DFT results

According to WC, NiCo<sub>3</sub>Si<sub>8</sub> (Cmmm) (at 16 GPa) has an electronic DOS in a window of about ±0.4 eV centered on the Fermi energy of 0.253 states/eV per atom. At the DFT (PBE) level, Sn<sub>3</sub>Si<sub>2</sub>C<sub>3</sub> (Amm2) shows a d<sub>max</sub> from Si to its first coordination shell of 2.700 Å. According to PET-OMat-S (machine-learned potential), Zn<sub>3</sub>Cd<sub>5</sub>SSe<sub>7</sub> (R3m) (-2.4% biaxial strain in the (0001) plane) has an average volume per atom of 26.2 A^3/atom. At the DFT-LDA level, δ-WN (P-6m2) (-2.25% biaxial strain in the (0001) plane, other dimensions held) shows an electronic DOS in a window of about ±0.2 eV centered on the Fermi energy of 0.459 states/eV per atom, an average electron speed at the Fermi level of 7.768 10⁵ m/s, a strain-induced change in total energy of 30.02 meV atom⁻¹ and a direction-averaged in-plane stress σ<sub>ip</sub> (positive for tension) of -22.88 GPa. At the r2SCAN meta-GGA level, MoYSe<sub>3</sub> (P3m1) shows a magnetization M of 0.42 μB/atom. According to PET-OMAD-S (machine-learned potential), Ta<sub>6</sub>CN<sub>2</sub> (P312) (remark: without LO-TO splitting) has a highest optical phonon frequency at Γ of 690 cm-1. According to DFT (PBE), Ga2AsN (P-4m2) has an average volume per atom of 17.4 A^3/atom. According to DFT (PBE), VTiHf<sub>2</sub>O<sub>8</sub> (C2/m) (-2.4% biaxial strain in the (001) plane) (remark: doubtful) has an electronic DOS in a window of about ±0.4 eV centered on the Fermi energy of 0.270 states/eV per atom and a spin polarization around the Fermi energy of 97.93 %. According to WC, Mn<sub>2</sub>CoO<sub>4</sub> (Fd-3m) (remark: not the ground state) has a computed band gap E<sub>g</sub> of 0.00 eV. According to DFT (PBE), Ga<sub>2</sub>Mn<sub>9</sub>Pr<sub>3</sub>Ge<sub>3</sub> (Pm) has an average volume per atom of 17.5 A^3/atom. According to PET-MAD-S 1.6+D3(BJ) (machine-learned potential), W<sub>3</sub>MoS<sub>8</sub> (Imm2) (-3% biaxial strain in the (010) plane) has an average volume per atom of 17.0 A^3/atom. At the PET-MAD-S 1.6 (machine-learned potential) level, tungstenite (WS<sub>2</sub>) (P6<sub>3</sub>/mmc) (remark: doubtful: it includes the strain energy of another functional's geometry) shows a total-energy difference E − E_R-3m of -282.0 meV atom⁻¹. At the optB88-vdW level, Pb4S3Se (R-3m) (-3% biaxial strain in the (0001) plane) shows an average volume per atom of 27.4 A^3/atom. At the HSE03 level, Mg2Cd2S3Se (Cmmm) (-2% biaxial strain in the (010) plane) shows a computed band gap E<sub>g</sub> of 0.80 eV. At the GFN1-xTB (tight binding) level, In4PAs2Sb (Amm2) (+1.6% uniaxial strain along [010], other dimensions held) shows a strain-induced change in total energy of 0.839 meV atom⁻¹ and a longitudinal stress in uniaxial tension (+) or compression (−) of 0.664 GPa. According to DFT (PBE), WHfTe<sub>8</sub> (P422) has a lattice constant a of 6.605 Å, a lattice parameter c of 7.012 Å, a crystal density of 7.507 g/cc and an average nearest-neighbor distance of 2.870 Å. According to DFT-LDA, Co<sub>2</sub>Li<sub>9</sub>Ca (P6/mmm) has a computed band gap E<sub>g</sub> of 0.00 eV. According to r2SCAN+D3(BJ), Bi<sub>3</sub>SbTe<sub>6</sub> (R3m) has a lattice constant a of 4.365 Å, a lattice parameter c of 62.47 Å, a crystal density of 7.316 g/cc, an average nearest-neighbor distance of 3.080 Å, a smallest first-neighbour distance of tellurium of 3.014 Å and a d<sub>max</sub> from Te to its first coordination shell of 3.251 Å. According to B3LYP, RbF (F-43m) has a computed band gap E<sub>g</sub> of 6.73 eV. Experimentally, RbF (phase not stated) has a band gap of 10.3 eV (single crystal, direct). At the SevenNet-0 (machine-learned potential) level, BiRbLi<sub>2</sub>I<sub>6</sub> (Fm-3m) shows a longitudinal wave speed c<sub>L</sub> in a polycrystal of 2.943 km s⁻¹, a transverse wave speed c<sub>T</sub> in a polycrystalline solid of 1.303 km s⁻¹ and a Debye temperature from elastic constants of 116.5 K. At the r2SCAN meta-GGA level, a 2D form of VTaPtS<sub>6</sub> shows a work function of 5.53 eV. According to GLLB-SC, Sr<sub>2</sub>BN<sub>2</sub>Br (R-3m) has a computed lowest direct bandgap of 5.554 eV. At the DFT (PBEsol) level, Al<sub>2</sub>MnB<sub>6</sub> (C2/m) shows an electronic DOS in a window of about ±0.2 eV centered on the Fermi energy of 0.288 states/eV per atom and a spin polarization around the Fermi energy of 21.04 %. At the DFT (PBE) level, BaSrHf2S6 (P-6m2) shows a crystal density of 5.128 g/cc, an average nearest-neighbor distance of 2.716 Å, a lattice constant a of 6.845 Å, a lattice parameter c of 6.179 Å and a Hf-site bond length averaged over the 6 nearest neighbours of 2.539 Å.